Calculated properties

At the PET-OMat-S (machine-learned potential) level, NaInSe2 [P-3m1] (-2% biaxial strain in the (0001) plane) shows an energy relative to the unstrained cell of 6.072 meV/atom and a mean in-plane stress, positive in tension of -2.076 GPa.
According to r²SCAN, RhBaO6I [P312] ([11-20]–[0001] shear strain: +4.5%) has an energy relative to the unstrained cell of 3.224 meV/atom and a shear stress of 1.441 GPa.
At the r²SCAN level, Na2SiSeO6 [R3] (+2.25% biaxial strain in the (11-20) plane, other dimensions held) shows an energy relative to the unstrained cell of 8.073 meV/atom and a mean in-plane stress, positive in tension of 5.155 GPa.
At the PET-OMat-S (machine-learned potential) level, Ge3SeTe2 [P3m1] ((0001) in-plane biaxial strain of -1.2%) shows an energy relative to the unstrained cell of 1.604 meV/atom and a mean in-plane stress, positive in tension of -0.818 GPa.
At the LAK level, InSb (+2% strain along the [110] axis, no transverse cell relaxation) shows an energy relative to the unstrained cell of 2.912 meV/atom and a uniaxial stress, positive in tension of 1.430 GPa.
At the HSE06 level, VPbO2 [R-3m] (+3% uniaxial strain along [1-100], other dimensions held) (remark: doubtful) shows an energy relative to the unstrained cell of -1.879 meV/atom.
At the r²SCAN level, ZnMgCd4Se5Te [Cm] ((001) in-plane biaxial strain of -1%) shows an energy relative to the unstrained cell of 1.161 meV/atom and a mean in-plane stress, positive in tension of -0.662 GPa.
According to PET-MAD-S 1.6 (machine-learned potential), Zn2SrF6 [P-31m] (-2% [1-100] uniaxial strain) has an energy relative to the unstrained cell of 1.074 meV/atom and a uniaxial stress, positive in tension of -1.185 GPa.
According to r²SCAN, Cd5Hg3S8 [P3m1] (-1% biaxial strain in the (0001) plane) has an energy relative to the unstrained cell of 1.468 meV/atom and a mean in-plane stress, positive in tension of -0.923 GPa.
At the PBEsol level, AlTlLi2Se4 [I-4] ((001) in-plane biaxial strain of -3%) shows an energy relative to the unstrained cell of 4.949 meV/atom and a mean in-plane stress, positive in tension of -1.114 GPa.
At the MEAM (force field) level, B19 PtV [Pmma] (+3% [001] uniaxial strain) shows an energy relative to the unstrained cell of 11.47 meV/atom and a uniaxial stress, positive in tension of 7.737 GPa.
According to PET-OMAD-S+D3(BJ) (machine-learned potential), BiYNa2Te4 [P2/m] ((100) in-plane biaxial strain of +2%) has an energy relative to the unstrained cell of 3.469 meV/atom and a mean in-plane stress, positive in tension of 0.920 GPa.